DFT results

Formula  Space group  Functional  Result
SrLaAgSe2S  Cmcm  r²SCAN+rVV10  computed band gap 1.9 eV
NaIn(BF4)2  P-3  r2SCAN  electron effective mass mn* (density of states) 1.1 m_0; effective density of states in the conduction band at room temperature 3e+19 per cm³; energy separation to the next conduction band 0.91 eV; effective mass (holes) 5.7 m_0; hole density-of-states effective mass 11 m_0; 300 K effective density of valence-band states NV 9.5e+20 per cm³
VSeS  R-3m  r²SCAN+rVV10  formation energy -0.9 eV per atom
sodium copper selenide (Na3CuSe2)  R-3c  r²SCAN+rVV10  energy above the convex hull 42 meV per atom; cohesive energy (E_coh) 3.11 eV per atom; volumetric mass density 3.29 g/cm^3